one Pb atom on a free-standing InSe monolayer missing one Se atom from its upper face, adatom arriving from the upper side, at its relaxed position, 63-atom periodic layer / r2SCAN+rVV10 / E_HOMO − E_vac (atom side) -5.52 eV / LUMO energy relative to the vacuum level on the atom's side -4.72 eV
one Sr atom on an unsupported 1H-MoS2 monolayer in which a single Mo is replaced with Re, adsorbed state, 81-atom supercell of the sheet / r2SCAN+rVV10 / E_HOMO − E_vac (atom side) -3.32 eV / LUMO energy relative to the vacuum level on the atom's side -3.01 eV